DFT results

Calculations on cubic nickel(II) oxide (start: HSE06) with spin-polarised G0W0 from HSE06 yield an onset of empty d states above E$_C$ in HSE06-based G0W0 of 0.55 eV.